TiTaGaC [P-6m2]; r²SCAN; ε_1 at 633 nm 4.0; absorptive part ε_2 of the complex permittivity for 633 nm light 18
CoIrP [F-43m]; r²SCAN; ε_1 at 633 nm -0.12; absorptive part ε_2 of the complex permittivity for 633 nm light 22
HfZr₂Ru₅B₂ [P4/mbm]; r²SCAN; ε_1 at 633 nm 16; absorptive part ε_2 of the complex permittivity for 633 nm light 19
Ni₅P₂ [Ibam]; r²SCAN; ε_1 at 633 nm -4.4; absorptive part ε_2 of the complex permittivity for 633 nm light 20
Sr₄Zn₆F₁₉ [I23]; r²SCAN; ε_1 at 633 nm 1.2; absorptive part ε_2 of the complex permittivity for 633 nm light 0.13
LaPt₄Zn₆ [P-6m2]; r²SCAN; ε_1 at 633 nm -13; absorptive part ε_2 of the complex permittivity for 633 nm light 19
TaNi2Sb2 [Pnma]; r2SCAN+rVV10; ε_1 at 633 nm 12; absorptive part ε_2 of the complex permittivity for 633 nm light 16
La₂CoRhN [P4/mmm]; r²SCAN; ε_1 at 633 nm 0.35; absorptive part ε_2 of the complex permittivity for 633 nm light 22